Computed values

AsGa, gallium–silicon complex (GaAs–SiAs), charge 0, spin 1/2, about C1 symmetry, nucleus: As with 4 Ga at 2.45 to 2.47 Å, 4.01 Å from the atom with the most spin by HSE (remark: sensitive to the k-mesh; the isotropic part lacks core polarization; in a test radical the isotropic part was over 25% off the all-electron value) -> smallest-magnitude principal value of the ⁷⁵As hyperfine tensor 1.82 MHz, ⁷⁵As principal hyperfine coupling constant of intermediate magnitude 4.69 MHz, arsenic-75 hyperfine tensor eigenvalue with the largest absolute value 79.8 MHz
Al2Cu (I4/mcm, #140), iridium atoms randomly occupying copper lattice sites, 36% of Cu sites, equivalent to 11.9 per 100 total lattice sites by r²SCAN on PBEsol geometries -> approximate relative contribution of copper to the PDOS at E_F 28 %, approximate relative contribution of aluminum to the PDOS at E_F 38 %, approximate relative contribution of iridium to the PDOS at E_F 34 %
Si dangling bond (backed by three Si) with added Br near the interface of SiO2 on Si0.75Ge0.25(001) strained to Si, 0.8 Å from interface 2 on the Si0.75Ge0.25 side by HSE (remark: one site in one model; the site was built around H, so may be tight; a lower structure may be missing; not checked against measurements) -> reaction energy ΔE of passivation by atom exchange with Br2 molecules, for a Fermi level in the middle of the Si0.75Ge0.25 band gap (ΔE < 0 if exothermic) -1.25 eV, ΔE_pass for HBr → 1/2 H2 passivation (exothermic < 0), E_F at midgap of Si0.75Ge0.25 -0.70 eV
pristine Mo(110), C atom (bonded to O and 2 C, and to Mo of the surface; one of 2 alike) of intact adsorbed 2,2,6,6-tetramethyl-3,5-heptanedione (enol), coverage 0.65 × 10¹⁴ cm⁻² by RPBE ΔSCF on r²SCAN+rVV10 geometries (remark: its lab check passed, but had no case like this) -> C 1s core-level binding energy (CLBE, Fermi-level reference, aligned to one measured peak) 285.16 eV
bilayer of GaSe-type Ga2SSe (S-Ga-Ga-Se from the bottom) on PtSe2 in AbC AccA stacking, sites labeled bottom to top, uppercase for anions and lowercase for cations, strained to the same lattice parameter by HSE06-D3(BJ) on r²SCAN+rVV10 geometries (remark: not checked against measurements) -> electrostatic potential offset between vacuum plateaus (top minus bottom) 329.2 mV
a bilayer of GaSe-type GaInS2 (S-Ga-In-S from the bottom) on PtSe2 sliding from AbC AccA to AbC BaaB stacking, sites lettered from the bottom, anions in capitals, strained to a common lattice by r²SCAN+rVV10 (remark: not checked against measurements) -> interlayer binding energy (in AbC BaaB stacking) 16.73 meV/Å², per-cell sliding energy barrier out of AbC BaaB stacking 19.41 meV per unit cell, sliding barrier per area (out of AbC BaaB stacking) 1.639 meV/Å², sliding barrier height leaving AbC AccA stacking 16.93 meV per unit cell
near-interfacial O_i defect in the SiO2-on-4H-SiC(1-100) structure, 0.0 Å into the 4H-SiC from interface 2, bonded to 1 C + 1 Si at charge +1, bonded to 2 Si at charge -2, Fermi level at the VBM of 4H-SiC, against O2 molecules by r²SCAN (remark: one site in one model; not checked against measurements) -> defect formation energy in charge state +1 -0.51 eV, defect formation energy in charge state 0 -0.68 eV
reaction Hf(MeCp)(CH3)* → Hf(CH3)* + (MeCp)* on Hf/N-terminated HfN(100) by RPBE//rev-vdW-DF2 (remark: this method puts whole depositions too far uphill) -> ΔE of reaction with adsorbates at infinite separation 1.58 eV
the aqueous cleavage of the Si-N bond of Si(NH2)3-NH2 (a cluster model of silicon nitride) by F⁻, 1 further explicit water, etchant at 1 mol/L, associative path by LC-ωPBE-D3(BJ)/SMD//B3LYP-D4 (remark: this method missed its lab check; with so few waters the separated reactants lie too high, so the etchant seems too reactive) -> G(reactant complex) − G(separated reactants) at 25 °C 22.2 kJ mol⁻¹, Gibbs free energy change at 25 °C from the separated reactants to transition state 1 (Si-F bond-forming step) 57.5 kJ mol⁻¹, free-energy difference at 25 °C (first intermediate, an adduct, minus separated reactants) 36.3 kJ mol⁻¹, G_rel of the 2nd TS (H transfer, 25 °C, reference: reactants at infinite separation) 35.4 kJ mol⁻¹, free energy of intermediate 2 (an adduct) with respect to the isolated reactants at 25 °C 33.9 kJ mol⁻¹, G(TS3, Si-N breaking) − ΣG(isolated reactants) at 25 °C 69.7 kJ mol⁻¹
Ag (Fm-3m, #225), tensile loading in the [111] direction, uniaxial stress state by r²SCAN (remark: past the first instability in r2SCAN) -> energy relative to the unstrained structure at 22.5% tensile strain 198.5 meV per atom, energy relative to the unstrained structure at 23.8% tensile strain 213.9 meV per atom, energy relative to the unstrained structure at 25% tensile strain 229.0 meV per atom
the reaction TiCpCl3* → Ti(cyclo[CCHCHCHCH])Cl3* + H* on Si-terminated C54-TiSi2(111) precovered with 13.9 H per nm², 1.36 nm² cell by rev-vdW-DF2 (remark: this method missed its lab check on clean surfaces' barriers; the surface itself rearranges; the layer rearranges into a higher form than its reference, and a lower one may exist; may include a further rebuilding of the surface; no saddle was found on the path) -> maximum energy along the proposed reaction path, relative to the adsorbed reactant 1.39 eV, E_a,app along the proposed path (gas-phase reactant as reference) 0.81 eV, difference in the proposed energy profile's maximum, precovered minus clean surface, with the gas phase as energy zero 0.45 eV
one Pd atom on unsupported 1H-MoS2 monolayer at 4% biaxial tensile strain with a closest pair of S vacancies split between the two faces, where the atom settles on the sheet by r²SCAN+rVV10 -> Bader partial charge of palladium -0.20 e, local magnetic moment on the Pd atom from Hirshfeld partitioning 0.00 μB, M_tot 0.0 μB, closest Pd–Mo distance 2.64 Å